Computed values

DFT-r2SCAN gives the (010) surface of Rh4NiZn (C2/m, #12) (7.9 Å thick layer) a mean nearest-neighbour (NN) spacing of 2.524 angstrom, a slab thickness between the outermost nuclei of 6.384 angstrom and a separation of the closest pair of atoms of 2.504 angstrom.

DFT-PBEsol predicts that the (100) surface of SmNi2B2C (I4/mmm, #139) (5.4 Å thick layer) has a mean nearest-neighbour (NN) spacing of 1.830 angstrom, a slab thickness between the outermost nuclei of 3.798 angstrom and a separation of the closest pair of atoms of 1.452 angstrom.